Q: What does r2SCAN+rVV10 give for one Cu atom coadsorbed with 0.25 monolayer of S on Pt(111) (remark: the program warned about an electronic state; the added element's arrangement is assumed)?
A: The adatom–Pt bond length (shortest) at the lowest-barrier diffusion transition state is 2.43 Å, the zTS − z_top(clean) for the lowest-barrier hop is 0.39 Å, the Bader charge at the transition state of the lowest-barrier hop is 0.44 e and the magnitude of the adatom's Hirshfeld spin moment at the transition state of the lowest-barrier hop is 0.00 Bohr magnetons.

Q: What does r2SCAN+rVV10 give for the reaction AsH2C(CH3)3(g) + Cl* → AsHC(CH3)3* + HCl(g) (exchange with a surface group; the molecule's H atom bonds to the surface group's Cl atom, and the rest of the molecule stays on the surface) at a surface In atom at the trench's edge on InAs (001) (beta2(2x4) reconstruction, otherwise clean) (a neighbouring As bears H, 2.96 nm² cell)?
A: The zero-point vibrational contribution to ΔE_ads in the pre-reaction state is 0.01 eV and the ZPE contribution to the overall reaction energy, with reactants and products both at infinite separation is -0.06 eV.

Q: What does HSE06 on r2SCAN geometries give for ZnTe (space group F-43m) doped with Cl to 1.1×10²¹ cm⁻³ (6.25% substitution of Te) (periodic array of neutral dopants, at the undoped r2SCAN+rVV10 lattice, no spin-orbit coupling) (remark: not checked against measurements)?
A: The energy of the L valley above the CBM (undoped) is 0.398 eV and the change with doping in the height of the L valley above the conduction band edge is 0.329 eV.

Q: What does r²SCAN give for an In atom (bonded to 6 O; 3.39 Å from the defect) at interstitial H (charge -1; as H on metal; nearest metals Zn at 1.7 Å, In at 1.8 Å, Zn at 2.8 Å, Ga at 3.1 Å and In at 3.2 Å) in amorphous In-Ga-Zn-O (In:Ga:Zn = 3:1:1) (remark: such values missed their lab check, which had only other elements; a learned potential made the glass; usually not the lowest form at this charge)?
A: The indium-115 quadrupolar coupling C_Q is -165 MHz and the asymmetry parameter of the nuclear quadrupole interaction is 0.61.